Calculations on a free-standing (111) film of 2 cation layers cut from polar orthorhombic (Pca21) Hf0.5Zr0.5O2 (polar axis c, Hf and Zr in alternate planes, with 1 × (OH⁻ added on the positive face and H⁺ added on the negative face) per 45 Å² cell) with r2SCAN+rVV10 (remark: not checked against measurements) yield a CN_eff (cation layer 1 from the polarization's positive face) of 6.0 and a CN_eff (cation layer 2 from the polarization's positive face) of 5.8.

With r2SCAN+rVV10, we obtain for a free-standing ZrO₂ slab (parent phase: polar orthorhombic Pca21, orientation: (111), cation layers: 3) (P ∥ c, OH⁻(ads) on the P+ face and H⁺(ads) on the P− face, 1 of each per 46 Å² cell) (remark: not checked against measurements) a CN_eff (cation layer 1 from the polarization's positive face) of 6.0, a CN_eff (cation layer 2 from the polarization's positive face) of 6.7 and a CN_eff (cation layer 3 from the polarization's positive face) of 5.9.

With r2SCAN+rVV10, we obtain for an unsupported (110) thin film of polar orthorhombic HfO₂ (space group Pmn21) with a thickness of 5 metal-atom layers (indexing cell 3.4 Å × 5.1 Å × 3.8 Å, O-to-NH substitution density of 2 per 47 Å² per side) (remark: not checked against measurements) an effective coordination number in cation layer 1 from the surface, averaged over both faces of 5.6, an effective coordination number in cation layer 2 from the surface, averaged over both faces of 6.8 and an effective coordination number in cation layer 3 from the surface, averaged over both faces of 6.7.

Calculations on a free-standing (001) film of 10 cation layers cut from anatase (I41/amd) TiO2 (bare) with r2SCAN+rVV10 (remark: not checked against measurements) yield an effective coordination number in cation layer 1 from the surface, averaged over both faces of 4.2, an effective coordination number in cation layer 2 from the surface, averaged over both faces of 6.0, an effective coordination number in cation layer 3 from the surface, averaged over both faces of 6.0, an effective coordination number in cation layer 4 from the surface, averaged over both faces of 6.0 and an effective coordination number in cation layer 5 from the surface, averaged over both faces of 6.0.